First-principles data

SrZrO3 (Cmcm)
functional: hybrid DFT (HSE06)
remark: without LO-TO splitting
ω_max(Γ): 810 cm⁻¹

Zn2CoV2O8 (Cmce)
functional: r2SCAN+U
remark: without LO-TO splitting
ω_max(Γ): 890 cm⁻¹

Zn3MnSe4 (P-43m)
functional: r2SCAN+rVV10
remark: without LO-TO splitting
ω_max(Γ): 232 cm⁻¹

AgIn5Te8 (P-42m)
functional: r2SCAN+rVV10
remark: without LO-TO splitting
ω_max(Γ): 191 cm⁻¹